DFT results

Formula  Case  Method  Remark  Smallest bond length d(Ti–H) [Å]  Maximum bond distance r_max(Ti–H) [Å]  min. Ti-Ti bond distance [Å]  Upper end of the Ti–Ti bond-length range [Å]  Titanium–carbon bond distance to the adsorbate [Å]
bare Ti(0001)  surface Ti atom (bonded to 2 H and 9 Ti, and to C of the adsorbate; level with the adsorbate-free surface's top heavy atom) beside reacted SiMe2(NMe2)2 (split into C4H10NSi (on Ti), 2 × H (on Ti) and C2H6N (on Ti)), coverage 0.84 per nm²  r²SCAN+rVV10  other products may be lower  1.93  2.10  2.74  3.07  2.27